Pca2_1 Hf0.5Zr0.5O2 (100) slab in vacuum (6 cation layers), polar axis c, Hf and Zr in alternate planes, 1×2 cell, bare, doped with 2 Lu for Hf and 1 O vacancy per 51 Å² cell, dopants in the outermost cation layer at the face with the lower vacuum level before doping / LDA on r2SCAN+rVV10 geometries (remark: not checked against measurements; the doped film is only metastable) / E_sol(Lu), bixbyite Lu2O3 consumed, monoclinic HfO2 released 0.020 eV per Lu / change in vacuum level difference upon doping (initially higher-E_vac face minus initially lower-E_vac face) 0.64 eV